Calculated properties

| crystal | space group | case | theory | remark | result |
|---|---|---|---|---|---|
| tetragonal IrPdNi2Si2 | P4mm | aluminum on the silicon site (next to 1 Ir, 4 Ni and 4 Pd), 1-in-8 replacement | DFT-r2SCAN | - | D(E) averaged from about 0.4 eV below to about 0.4 eV above EF 0.430 states/eV per atom |
| alpha-Sn | - | substitutional yttrium dopant, 1-in-32 replacement | vdW-DF-cx | doubtful | D(E) averaged from about 0.4 eV below to about 0.4 eV above EF 0.234 states/eV per atom |
| YRh2NiSi2 | Imma | Pt substituting for Ni, 1 in 6 | r2SCAN-L | - | D(E) averaged from about 0.4 eV below to about 0.4 eV above EF 0.398 states/eV per atom |
| Ca2Ni4InSi3 | P-4m2 | neutral Si-on-Ni antisite (site 3 of 3), 30-atom cell | DFT-HSE06 | - | D(E) averaged from about 0.4 eV below to about 0.4 eV above EF 0.374 states/eV per atom |
| monoclinic Ti2Pt2S3Se5 | Pm | neutral sulfur-site vacancy (site 2 of 3), 24 atoms per supercell | r2SCAN+D3(BJ) | - | D(E) averaged from about 0.4 eV below to about 0.4 eV above EF 0.308 states/eV per atom |
| rhombohedral Zr6NO | R-3 | - | DFT-HSE06 | - | D(E) averaged from about 0.4 eV below to about 0.4 eV above EF 0.453 states/eV per atom |
| monoclinic BaZnIn | C2/m | neutral native indium interstitial, 24 atoms per supercell | SG4 | - | D(E) averaged from about 0.4 eV below to about 0.4 eV above EF 0.559 states/eV per atom |
| cubic LaTa4O12 | Im-3m | neutral native lanthanum interstitial, 34 atoms per supercell | HISS | - | D(E) averaged from about 0.4 eV below to about 0.4 eV above EF 0.122 states/eV per atom |
| monoclinic Bi3AsSe2 | C2/c | - | DFT-r2SCAN | - | D(E) averaged from about 0.4 eV below to about 0.4 eV above EF 0.543 states/eV per atom |
| full-Heusler MnFe2Si | - | - | LDA (VWN) | - | D(E) averaged from about 0.4 eV below to about 0.4 eV above EF 0.878 states/eV per atom; spin polarization near the Fermi level 79.42 %; largest local spin magnetic moment μ_spin 2.313 μB |
| hexagonal Ti6InSb2 | P-62m | bismuth on the antimony site, 16.7% Bi-doped | DFT-PBEsol | - | D(E) averaged from about 0.4 eV below to about 0.4 eV above EF 0.828 states/eV per atom |
| AlB2-type TaB2 | P6/mmm | - | DFT-HSE06 | - | D(E) averaged from about 0.4 eV below to about 0.4 eV above EF 0.291 states/eV per atom |
| Y2ZnAl3 | Fmmm | neutral Y vacancy (next to 8 Al, 2 Y and 4 Zn), 36-atom cell | DFT-HSE06 | - | D(E) averaged from about 0.4 eV below to about 0.4 eV above EF 0.386 states/eV per atom |
| trigonal TaNbCo8Al2 | P3m1 | neutral cobalt antisite on the aluminum site (next to 3 Al, 12 Co and 1 Nb), 36 atoms per supercell | DFT-r2SCAN | - | D(E) averaged from about 0.4 eV below to about 0.4 eV above EF 0.979 states/eV per atom; spin polarization near the Fermi level -39.82 %; total spin moment per cell 39.61 μB; largest local spin magnetic moment μ_spin 1.831 μB |
| orthorhombic YNbN2 | Pnma | - | DFT-HSE06 | - | D(E) averaged from about 0.4 eV below to about 0.4 eV above EF 0.196 states/eV per atom |
| orthorhombic Fe2NiB | Pnma | - | TASK | - | D(E) averaged from about 0.4 eV below to about 0.4 eV above EF 0.527 states/eV per atom; spin polarization near the Fermi level -48.22 %; largest local spin magnetic moment μ_spin 2.574 μB |
| hexagonal Nb4AgSnC2 | P-6m2 | - | DFT-HSE06 | - | D(E) averaged from about 0.4 eV below to about 0.4 eV above EF 0.429 states/eV per atom |
| Nb2Ir2In | P4/mbm | Sn substituting for In, 1 in 6 | DFT-HSE06 | - | D(E) averaged from about 0.4 eV below to about 0.4 eV above EF 0.404 states/eV per atom |
| Co2AlSi | Fm-3m | - | optPBE-vdW | - | D(E) averaged from about 0.4 eV below to about 0.4 eV above EF 0.464 states/eV per atom; spin polarization near the Fermi level 18.84 %; largest local spin magnetic moment μ_spin 0.591 μB |
| orthorhombic Ti5Pt3 | Cmmm | - | r2SCAN+rVV10 | - | D(E) averaged from about 0.4 eV below to about 0.4 eV above EF 1.138 states/eV per atom |
| rhombohedral Hf2GaN | R-3m | tantalum on the hafnium site, 1-in-14 replacement | HISS | - | D(E) averaged from about 0.4 eV below to about 0.4 eV above EF 0.287 states/eV per atom |
| tetragonal ScFe2Al4 | I4/mmm | - | HSEsol | - | D(E) averaged from about 0.4 eV below to about 0.4 eV above EF 0.372 states/eV per atom; spin polarization near the Fermi level -19.60 %; largest local spin magnetic moment μ_spin 2.759 μB |
| Mg4CuGa | C2/c | neutral Mg interstitial, 24-atom cell | DFT-r2SCAN | - | D(E) averaged from about 0.4 eV below to about 0.4 eV above EF 0.331 states/eV per atom |
| Y4AsP2Se | P2/m | - | rev-vdW-DF2 | - | D(E) averaged from about 0.4 eV below to about 0.4 eV above EF 0.230 states/eV per atom |